DFT results

H1 In1 S2 [R3m] was studied in PBEsol+D3(BJ), where its mean electron mass equals 0.17 electron masses.
In the lab, unstrained PtCu (L1_1 (rhombohedral, ordered), R-3m) shows a = 2.7, c = 12.9 Å. In the lab, unstrained PtCu (rhombohedral mineral, R-3m) shows a density of 15.63 g/cm³ (calculated from X-ray cell). L1₁-ordered PtCu (+1.5% biaxial strain in the (11-20) plane) was studied in r2SCAN, where its lattice constant c equals 12.98 Å, its density equals 15.48 g/cm³, its mean distance to the nearest neighbour equals 2.667 Å, its shortest distance from Cu to its first shell of neighbours equals 2.667 Å, its longest distance from Cu to its first shell of neighbours equals 2.739 Å and its strain normal to the (11-20) plane equals -1.107 %.